Calculations on a Cd atom occupying an Ag lattice site in tetragonal AgAl2LiSe4 in I-42m (substitution level 1/5) with AM05 (remark: doubtful: it includes the strain energy of another functional's geometry) yield an energy of substitution of 0.75 eV.